Within r2SCAN, In-doped Σ5 (001) twist grain boundary in bcc Mo (Mo substitutional site, 1.7 Å off the boundary plane, 1 solute/0.99 nm²) (remark: this method missed its lab check) is found to have a segregation energy from a substitutional site in bulk Mo (negative if bound) of -0.60 eV.